Calculated properties

hybrid DFT (HSE06) run on beta-silicon nitride, H at an interstitial site neighboring a Si antisite on the N site, on the N site with 3 Si neighbours at a mean 1.74 Å, net spin 1 μB at charge -1 and 0 μB at charge -2, in a metastable form at charge -2 (remark: one charge is never the lowest (negative U); the pair isn't bound at some charges; such values missed their lab check) finished: relaxation energy (charge -1, from the geometry of charge -2) = 1.11 eV, Huang Rhys factor (charge -1, from the geometry of charge -2) = 30, effective phonon energy (charge -1, along the -1/-2 configuration coordinate) = 32 meV, relaxation energy (charge -2, from the geometry of charge -1) = 1.06 eV, Huang Rhys factor (charge -2, from the geometry of charge -1) = 29, effective phonon energy (charge -2, along the -1/-2 configuration coordinate) = 31 meV
DFT-PBEsol run on Pd diffusion along the Σ5 (310)[001] symmetric tilt grain boundary in fcc Rh (remark: the same calculation in r2SCAN missed its lab check) finished: migration barrier of the pair of substitutional Pd and a vacancy on Rh sites (along [001]) = 1.22 eV, migration barrier of the pair of substitutional Pd and a vacancy on Rh sites (along [1-30]) = 1.23 eV